Calculated properties

| formula | system | theory | remark | result |
|---|---|---|---|---|
| (110) face of tungsten with a half monolayer of atomic oxygen adsorbed in threefold hollow positions (2×1 periodicity) | reaction RuCp2 → C10H9Ru* + H* (by C-H scission, on the surface's metal atoms; RuCp2 = bis(cyclopentadienyl)ruthenium), 1.13 nm² cell | rev-vdW-DF2//r2SCAN+rVV10 | not checked against measurements | reaction energy (from the separated reactants to the adsorbed products) -0.83 eV |
| bare Cu(100) | reaction RuO4 → RuO3* + O*, 1.01 nm² cell | r2SCAN+rVV10 | not checked against measurements; the path was followed in a higher electronic state | reaction energy (from the separated reactants to the adsorbed products, with the surface annealed) -4.26 eV |
| amorphous Al2O3 with 7.2 OH per nm² | reaction O-H* + MoCl5 → O-MoCl4* + HCl at a full inhibitor layer of (dimethylamino)dimethyl(3,3,3-trifluoropropyl)silane (bound by SiMe2(C2H4CF3)(NMe2) + H* → SiC5H10F3* + C2H7N; 1.8 per nm²), 1.11 nm² cell | optB88-vdW//r2SCAN+rVV10 | not checked against measurements; one patch of a glass that a learned potential made; the slab has a lower form | reaction energy (from the separated reactants to the adsorbed products) -0.75 eV; reaction energy (from the separated reactants to the separated products) -0.30 eV |
| SiO2(101) (α-cristobalite, 4.9 single SiOH/nm²) | reaction O-H* + Ru(PhEt)(Et-chd) → O-Ru(PhEt)(Et-chd·H)* (Ru(PhEt)(Et-chd) = (1-ethyl-1,4-cyclohexadiene)(ethylbenzene)ruthenium), 1.63 nm² cell | HSE06-D3(BJ)//r2SCAN+rVV10 | not checked against measurements | reaction energy (from the separated reactants to the adsorbed products) -0.47 eV |